Simulation summary

1. gaseous SbF3, name: antimony trifluoride: ωB97M-V//ωB97X-D3(BJ) Sb 5p share of the extra electron's orbital in the relaxed anion 83 %, F 2p share of the extra electron's orbital in the relaxed anion 15 %, root-mean-square radius of the extra electron's orbital in the relaxed anion 1.8 Å
2. gaseous Sb(SiH3)2, name: bis(silyl)antimony: ωB97M-V//ωB97X-D3(BJ) Sb 5p share of the extra electron's orbital in the relaxed anion 87 %, H 1s share of the extra electron's orbital in the relaxed anion 8 %, root-mean-square radius of the extra electron's orbital in the relaxed anion 2.0 Å
3. gaseous Sb(NMe2), name: (dimethylamido)antimony: ωB97M-V//ωB97X-D3(BJ) Sb 5p share of the extra electron's orbital in the relaxed anion 97 %, root-mean-square radius of the extra electron's orbital in the relaxed anion 2.0 Å
4. gaseous SbF2Cl, name: chlorodifluoroantimony: ωB97M-V//ωB97X-D3(BJ) Sb 5p share of the extra electron's orbital in the relaxed anion 81 %, F 2p share of the extra electron's orbital in the relaxed anion 10 %, Cl 3p share of the extra electron's orbital in the relaxed anion 7 %, root-mean-square radius of the extra electron's orbital in the relaxed anion 1.8 Å